Calculated properties

r²SCAN gives the (0001) surface of B6As (R-3m) (7.9 Å film) an ionisation energy of 5.7 eV.
PBEsol gives neutral Te_Cd (next to 3 S and 1 Te) in Cd2ZnSTe2 (P3m1, #156) (cell size N_atoms = 24) a theoretical largest spacing between adjacent energy levels near the Fermi level of 0.379 eV and a theoretical electronic gap between occupied and empty levels of 0.379 eV.